{"compound": "[CuF(OH)(H2O)3] species in an aqueous medium", "system": "square pyramidal, doublet", "method": "ωB97M-V/SMD//B3LYP-D4 with no outer waters", "WBI of the Cu-F bond": 0.21, "Wiberg bond order of the Cu–hydroxide bond": 0.32, "min. Cu–O(aqua) Wiberg bond order (WBO)": 0.07, "largest Cu–O(water) Wiberg bond index": 0.14}